| formula | symmetry | theory | result |
|---|---|---|---|
| Sr2ZnSn3 | Cm | r2SCAN | Im ε_inter at ħω = 0.5 eV 9.7; Im ε_inter at ħω = 0.75 eV 9.9; Im ε_inter at ħω = 1 eV 25; Im ε_inter at ħω = 1.25 eV 25; Im ε_inter at ħω = 1.5 eV 15; Im ε_inter at ħω = 2 eV 18 |
| Fe5Si3 | Im-3m | r2SCAN | Im ε_inter at ħω = 0.5 eV 27; Im ε_inter at ħω = 0.75 eV 16; Im ε_inter at ħω = 1 eV 12; Im ε_inter at ħω = 1.25 eV 13; Im ε_inter at ħω = 1.5 eV 14; Im ε_inter at ħω = 2 eV 34 |
| B2 TiCu | Pm-3m | r2SCAN | Im ε_inter at ħω = 0.5 eV 80; Im ε_inter at ħω = 0.75 eV 52; Im ε_inter at ħω = 1 eV 24; Im ε_inter at ħω = 1.25 eV 15; Im ε_inter at ħω = 1.5 eV 11; Im ε_inter at ħω = 2 eV 14 |
| Nb₂Pd | Fmmm | r2SCAN | Im ε_inter at ħω = 3 eV 17; Im ε_inter at ħω = 5 eV 12 |
| Mg₇Cu | P-6m2 | r2SCAN | Im ε_inter at ħω = 0.5 eV 43; Im ε_inter at ħω = 0.75 eV 35; Im ε_inter at ħω = 1 eV 124; Im ε_inter at ħω = 1.25 eV 63; Im ε_inter at ħω = 1.5 eV 39; Im ε_inter at ħω = 2 eV 12 |
| Ti3SnC | Cmcm | r2SCAN | Im ε_inter at ħω = 0.5 eV 54; Im ε_inter at ħω = 0.75 eV 27; Im ε_inter at ħω = 1 eV 23; Im ε_inter at ħω = 1.25 eV 23; Im ε_inter at ħω = 1.5 eV 21; Im ε_inter at ħω = 2 eV 15 |
| La4Pd3Cu | Pmm2 | r2SCAN | Im ε_inter at ħω = 3 eV 11; Im ε_inter at ħω = 5 eV 7.3 |
| Sr₂RhIrGa₄ | Amm2 | r2SCAN | Im ε_inter at ħω = 0.5 eV 48; Im ε_inter at ħω = 0.75 eV 34; Im ε_inter at ħω = 1 eV 29; Im ε_inter at ħω = 1.25 eV 25; Im ε_inter at ħω = 1.5 eV 20; Im ε_inter at ħω = 2 eV 10 |
| SrScPt₂In | I-4m2 | r2SCAN | Im ε_inter at ħω = 0.5 eV 41; Im ε_inter at ħω = 0.75 eV 23; Im ε_inter at ħω = 1 eV 21; Im ε_inter at ħω = 1.25 eV 21; Im ε_inter at ħω = 1.5 eV 14; Im ε_inter at ħω = 2 eV 14 |
| CuAg₂Al₆ | Immm | r2SCAN | Im ε_inter at ħω = 3 eV 22; Im ε_inter at ħω = 5 eV 4.2 |
| K₂Cu₂Te₅ | Cmcm | r2SCAN+rVV10 | Im ε_inter at ħω = 3 eV 5.4; Im ε_inter at ħω = 5 eV 8.6 |
| Zr₂NbGe | P4/mmm | r2SCAN | Im ε_inter at ħω = 0.5 eV 60; Im ε_inter at ħω = 0.75 eV 44; Im ε_inter at ħω = 1 eV 38; Im ε_inter at ħω = 1.25 eV 32; Im ε_inter at ħω = 1.5 eV 28; Im ε_inter at ħω = 2 eV 23 |
| ZrSbH | P-6m2 | r2SCAN | Im ε_inter at ħω = 3 eV 12; Im ε_inter at ħω = 5 eV 13 |
| ScHfAg₂Sn₂ | P3m1 | r2SCAN | Im ε_inter at ħω = 3 eV 15; Im ε_inter at ħω = 5 eV 10 |
| Ba₂RhIn₂ | C2/m | r2SCAN | Im ε_inter at ħω = 3 eV 8.0; Im ε_inter at ħω = 5 eV 4.4 |
| Sc₂IrIn₈ | P4/mmm | r2SCAN | Im ε_inter at ħω = 0.5 eV 48; Im ε_inter at ħω = 0.75 eV 38; Im ε_inter at ħω = 1 eV 39; Im ε_inter at ħω = 1.25 eV 36; Im ε_inter at ħω = 1.5 eV 34; Im ε_inter at ħω = 2 eV 27 |
| HfZr₂Al | P4/mmm | r2SCAN | Im ε_inter at ħω = 3 eV 18; Im ε_inter at ħω = 5 eV 11 |
| Nb₂CrSi₂ | P4/mbm | r2SCAN | Im ε_inter at ħω = 0.5 eV 32; Im ε_inter at ħω = 0.75 eV 24; Im ε_inter at ħω = 1 eV 29; Im ε_inter at ħω = 1.25 eV 31; Im ε_inter at ħω = 1.5 eV 31; Im ε_inter at ħω = 2 eV 23 |
| TiNiRhSn | F-43m | r2SCAN | Im ε_inter at ħω = 0.5 eV 28; Im ε_inter at ħω = 0.75 eV 39; Im ε_inter at ħω = 1 eV 21; Im ε_inter at ħω = 1.25 eV 17; Im ε_inter at ħω = 1.5 eV 22; Im ε_inter at ħω = 2 eV 21 |
| eta-Ti₄Ni₂N | - | r2SCAN | Im ε_inter at ħω = 3 eV 25; Im ε_inter at ħω = 5 eV 8.4 |
| calcium copper ruthenate (CaCu₃Ru₄O₁₂) | Im-3 | r2SCAN | Im ε_inter at ħω = 3 eV 5.3; Im ε_inter at ħω = 5 eV 5.9 |
| Pd2RhSe6 | C2/m | r2SCAN+rVV10 | Im ε_inter at ħω = 0.5 eV 19; Im ε_inter at ħω = 0.75 eV 22; Im ε_inter at ħω = 1 eV 21; Im ε_inter at ħω = 1.25 eV 25; Im ε_inter at ħω = 1.5 eV 24; Im ε_inter at ħω = 2 eV 21 |
| Sr₂CuZnGa₂ | Ibam | r2SCAN | Im ε_inter at ħω = 3 eV 6.7; Im ε_inter at ħω = 5 eV 4.7 |
| Ba₂Ir₃PtSb₄ | P-4m2 | r2SCAN | Im ε_inter at ħω = 0.5 eV 44; Im ε_inter at ħω = 0.75 eV 46; Im ε_inter at ħω = 1 eV 29; Im ε_inter at ħω = 1.25 eV 23; Im ε_inter at ħω = 1.5 eV 16; Im ε_inter at ħω = 2 eV 9.0 |
| NaCeRhH₆ | F-43m | r2SCAN | Im ε_inter at ħω = 3 eV 2.1; Im ε_inter at ħω = 5 eV 7.0 |
| AgGaAl | I4mm | r2SCAN | Im ε_inter at ħω = 3 eV 10; Im ε_inter at ħω = 5 eV 2.2 |
| PdTi₃Te₆ | R-3 | r2SCAN | Im ε_inter at ħω = 3 eV 11; Im ε_inter at ħω = 5 eV 7.6 |
| MgHfPd2Ga2 | P-3m1 | r2SCAN | Im ε_inter at ħω = 3 eV 11; Im ε_inter at ħω = 5 eV 7.6 |
| Pd₄SnB | Cmc2₁ | r2SCAN | Im ε_inter at ħω = 0.5 eV 82; Im ε_inter at ħω = 0.75 eV 48; Im ε_inter at ħω = 1 eV 31; Im ε_inter at ħω = 1.25 eV 22; Im ε_inter at ħω = 1.5 eV 22; Im ε_inter at ħω = 2 eV 14 |
| La₃Rh₄Zn₄ | Immm | r2SCAN | Im ε_inter at ħω = 3 eV 14; Im ε_inter at ħω = 5 eV 6.4 |
| Ca₂AuZn | Amm2 | r2SCAN | Im ε_inter at ħω = 3 eV 4.8; Im ε_inter at ħω = 5 eV 3.9 |
| LaY₂Al | P4/mmm | r2SCAN | Im ε_inter at ħω = 3 eV 13; Im ε_inter at ħω = 5 eV 3.8 |